Calculated properties

Nb1 Se4 Ta1 Te4 Zr2 (space group C2/m, no. 12); PET-OMAD-S (machine-learned potential) (remark: doubtful: it includes the strain energy of another functional's geometry); ΔE_f -0.86 eV atom⁻¹
Fe3 Ti2 Zr1 (space group P4/mmm, no. 123); SevenNet-l3i5 (machine-learned potential); ΔE_f -0.37 eV atom⁻¹
Ga2 Ge2 La1 (space group P-3m1, no. 164); r²SCAN; ΔE_f -0.49 eV atom⁻¹
La4 S1 Te3 (space group R-3m, no. 166); r2SCAN+rVV10 (remark: doubtful: it includes the strain energy of another functional's geometry); ΔE_f -2.00 eV atom⁻¹
MgAg2SiS4 (space group I-42m); MS0 (remark: doubtful: it includes the strain energy of another functional's geometry); ΔE_f -0.69 eV atom⁻¹
Nb12Al5SiC6 (space group P-62m); MACE-MPA-0 (machine-learned potential); ΔE_f -0.56 eV atom⁻¹
Ir2 La1 O14 Y5 (space group C2/m, no. 12); r2SCAN+rVV10 (remark: doubtful: it includes the strain energy of another functional's geometry); ΔE_f -2.99 eV atom⁻¹
Cu1 Ti2 W1 (space group P4/mmm, no. 123); HSE (remark: doubtful: it includes the strain energy of another functional's geometry); ΔE_f 0.00 eV atom⁻¹
Ag3 Pt1 (space group Pm-3m, no. 221); GGA-PBEsol; ΔE_f 0.01 eV atom⁻¹
Ba1 Ge4 Pd4 (space group I4/m, no. 87); HSE (remark: doubtful: it includes the strain energy of another functional's geometry); ΔE_f -0.61 eV atom⁻¹
Hf1 Ni2 Ti2 Zr3 (space group I4mm, no. 107); GGA-PBEsol; ΔE_f -0.19 eV atom⁻¹
ScAgTe2 (space group P-421m); r²SCAN; ΔE_f -0.93 eV atom⁻¹
As1 In4 K4 P3 (space group P1, no. 1); BEEF-vdW (remark: doubtful: it includes the strain energy of another functional's geometry); ΔE_f -0.38 eV atom⁻¹
Br2 Cs2 I4 Ta1 (space group C2/m, no. 12); SevenNet-l3i5 (machine-learned potential); ΔE_f -1.22 eV atom⁻¹
Al2 La3 Mg1 (space group P4/mmm, no. 123); r2SCAN+SOC; ΔE_f -0.30 eV atom⁻¹
Nb1 O5 V1 (space group Pnma, no. 62); mBEEF (remark: doubtful: it includes the strain energy of another functional's geometry); ΔE_f -2.77 eV atom⁻¹
Ga4BNP4 (space group Cm); HSE; ΔE_f -0.32 eV atom⁻¹
Ga1 Sc3 (space group Pm-3m, no. 221); WC; ΔE_f -0.34 eV atom⁻¹
LaAuAs (space group P3m1); r²SCAN (remark: doubtful: it includes the strain energy of another functional's geometry); ΔE_f -1.13 eV atom⁻¹
Ba3 Cu2 Si4 (space group C2/m, no. 12); r2SCAN+SOC; ΔE_f -0.42 eV atom⁻¹
Al1 Mg1 Pt2 (space group I4/mmm, no. 139); PET-OMat-S (machine-learned potential); ΔE_f -0.93 eV atom⁻¹
Cr1 Fe2 V1 (space group F-43m, no. 216); GGA-PBEsol; ΔE_f -0.04 eV atom⁻¹
Ba1 H2 S1 Sr1 (space group C2/m, no. 12); WC; ΔE_f -1.33 eV atom⁻¹
Sr7CaRu4Ga4 (space group R3m); r²SCAN; ΔE_f -0.23 eV atom⁻¹